Simulation summary

| crystal | system | functional | remark | initial-state Zn 1s binding-energy shift (relative to its element's mean in the defect-free film) [eV] | initial-state Zn 1s binding-energy shift (relative to the same atom without the defect) [eV] |
|---|---|---|---|---|---|
| indium zinc oxide (amorphous, 1 In per 5 Zn) | Zn atom (bonded to 4 O; 3.07 Å from the defect) at interstitial H (charge -1; as H on metal; nearest metals Zn at 1.7 Å, Zn at 1.8 Å, Zn at 2.2 Å, Zn at 2.7 Å and Zn at 2.7 Å) | r²SCAN | not checked against measurements; a learned potential made the glass; usually not the lowest form at this charge; without the cell's charged background, about 0.2 eV higher per unit of positive charge; with the core hole its sign may differ | 0.05 | -0.07 |